methylated a-SiO2 representing SiOCH, with surface densities of 2.8 nm⁻² for Si-CH3 and 1.4 nm⁻² for OH, reaction O-H* + Si2H6 → O-SiH2(SiH3)* + H2, supercell area 1.45 nm², p_gas = 10 Pa; transition-state theory on r²SCAN+rVV10 (remark: not checked against measurements; one patch of a glass that a learned potential made; the slab may have a lower form); log10 of the prefactor of desorption of the gaseous product in s⁻¹ (250 °C): 12.5; log10 of the rate constant of desorption of the gaseous product in s⁻¹ (250 °C): 12.9